DFT results

| Compound | Space group | Case | Method | Remark | Result |
|---|---|---|---|---|---|
| excess Mg atom in non-crystalline WSi₂ | - | atom relaxed after insertion at the largest voids, unweighted mean over sites | RPBE on r2SCAN geometries | not checked against measurements; a learned potential made the glass | solution energy (against bulk Mg) 0.07 eV |
| TiSi2 | Cmcm | interstitial Cl, most stable site, Cl next to 4 Si and 3 Ti, host Si displaced off the lattice sites, Cl taken from HCl with release of H2 | PBEsol on rescaled r2SCAN geometries | not checked against measurements | solution energy (without zero-point energy) 6.54 eV; solution energy (with zero-point energy from r2SCAN) 6.56 eV |
| NbSi₂ (niobium disilicide) | #180 | Pd substitutional on Nb (Pd_Nb), element-rich limits at μ_i = μ_i(pure element) or where a vacancy formation energy reaches zero, other compounds neglected | optB86b-vdW on r2SCAN geometries | not checked against measurements | solution energy (Nb-rich, Pd from bulk Pd) 1.83 eV; solution energy (Si-rich, Pd from bulk Pd) 0.24 eV |
| Ni2Al3 | P-3m1 | Br trapped at a vacancy of Ni, Br next to 7 Al, including the vacancy's formation, Br taken from Br2 gas, removed Ni referred to the pure element | r2SCAN+rVV10 on rescaled r2SCAN geometries | not checked against measurements | solution energy (without zero-point energy) 3.83 eV; solution energy (with zero-point energy from r2SCAN) 3.85 eV |
| Ta₄N₅ | #87 | Ru substitutional on Ta (Ru_Ta), element-rich limits at μ_i = μ_i(pure element) or where a vacancy formation energy reaches zero, other compounds neglected | RPBE on r2SCAN geometries | not checked against measurements | solution energy (Ta-rich, Ru from bulk Ru) 3.74 eV; solution energy (N-rich, Ru from bulk Ru) 1.97 eV |
| excess B atom in non-crystalline TiN | - | atom relaxed after insertion at the largest voids, unweighted mean over sites | RPBE on r2SCAN geometries | not checked against measurements; a learned potential made the glass; an estimate, as the glass settled further at some sites | solution energy (against bulk B) 0.65 eV |
| W2C | P-31m | Y on W's site | RPBE on r2SCAN geometries | not checked against measurements | solution energy (against bulk Y and bulk W) 0.24 eV |
| Ta (tantalum metal) | #136 | He interstitial defect (Heᵢ), most stable position, referenced to gas-phase He | r2SCAN+rVV10 on rescaled r2SCAN geometries | not checked against measurements | solution energy (without zero-point energy) 3.14 eV; solution energy (with zero-point energy from r2SCAN) 3.22 eV |
| TiAlN₂ | #141 | Cl bound to the Ti vacancy, Cl with 6 N, 3 Ti, 1 Al neighbours, one Al relocated from its own site to a site of Ti, energy includes forming the vacancy, μ(Cl) from Cl₂(g), μ(Ti) of the removed atom from pure Ti | r2SCAN meta-GGA | not checked against measurements | solution energy (without zero-point energy) 8.02 eV; solution energy (with zero-point energy) 8.07 eV |
| Ru₂Al₃ | #139 | Ca substitutional on Al (Ca_Al), most stable of the symmetry-inequivalent sites, chemical-potential limits from the pure elements or the onset of spontaneous vacancies, other compounds neglected | r2SCAN meta-GGA | not checked against measurements | solution energy (Ru-rich, Ca from bulk Ca) 1.84 eV; solution energy (Al-rich, Ca from bulk Ca) 3.12 eV |
| an extra In atom in densified amorphous SiO2 | - | charge +3, Fermi level at mid-gap, mean over cells' lowest sites | HSE06 on r2SCAN geometries | not checked against measurements; the glass is a bond-switching model | solution energy (against a free In atom) 2.75 eV |
| an extra W atom in hydrogenated amorphous silicon carbonitride (SiCN:H) with 39% H | - | charge 0, mean over cells' lowest sites | HSE06 on r2SCAN geometries | not checked against measurements; the glass is a bond-switching model; the glass settled further in some cells | solution energy (against a free W atom) -4.03 eV |